CrLi6O5Br (I-4m2) by r2SCAN+U → magnitude of the Br quadrupole coupling constant 2.98 MHz, highest Br NQR frequency 1.49 MHz
Cs2KNaS2 (Ibam) by r2SCAN+rVV10 → hull distance 21 meV atom⁻¹, cohesive energy (E_coh) 2.92 eV atom⁻¹, mass per unit volume 3.36 g/cm3
ordered MgIn1.5Ga0.5 (Pmm2) by DFT (r2SCAN) (remark: elastically unstable) → C44 17.5 GPa, C55 -4.2 GPa, C66 17.3 GPa
Mg2AcEu (P4/mmm) by DFT (r2SCAN) → plasma frequency ωp 1.97 eV, square root of the mean-square Fermi velocity 2.71 ×10⁵ m/s, λ × ρ0 37.1 ×10⁻¹⁶ Ω m², minimum plasma frequency 1.85 eV, maximum plasma frequency 2.19 eV, resistivity × MFP along the best axis 30.4 ×10⁻¹⁶ Ω m²
MAB phase AlMn2B2 (Cmmm) by DFT (r2SCAN) → ΔEf -0.4 eV atom⁻¹
Pt5Sr2Ge3 (Ibam) by DFT (r2SCAN) → atomic volume 20 A^3/atom
Cs2TlV3F12 (P-1) by r2SCAN+U → electron density-of-states effective mass 11 m_e, effective conduction band density of states (300 K) 8.9e+20 cm⁻³, energy separation to the next conduction band of the same spin 0.00 eV, energy distance to the bottom of the conduction band of opposite spin 1.26 eV, effective mass of a hole (m*h) 20 m_e, mdh* 7.6 m_e
filled skutterudite Ru4SrP12, Ru-99 Mossbauer data by DFT (r2SCAN) → Ru isomer shift relative to Ru metal -0.23 mm/s, signed quadrupole coupling constant (QCC) of Ru 0.66 mm/s, main component Vzz of the EFG tensor at Ru 8.47 ×10²¹ V/m², EFG asymmetry parameter η at the Ru site 0.00
AlB2-type CrB2 (P6/mmm) by DFT (r2SCAN) → unscreened Drude ħω_p 4.21 eV, ħω of the lowest plasmon 11.18 eV, percentage of solar radiation absorbed by an opaque slab 45 %, daylight transmission at 10 nm thickness 24 %, ⟨ε2^inter⟩ (800–2500 nm) 28
TiMnCa2O6 (I4/m) by r2SCAN+U → hull distance 13 meV atom⁻¹, mass per unit volume 4.31 g/cm3
ordered Mg0.5Hg0.5Se0.5S0.5 (R3m) by hybrid DFT (HSE06) → theoretical Eg (direct) 1.24 eV, bandgap calculated with spin–orbit coupling (SOC) 1.12 eV, theoretical minimum direct band gap with spin-orbit coupling 1.12 eV
V3Bi2K3O12 (C2/c) by DFT (r2SCAN) → electron band mass 3.70 m_e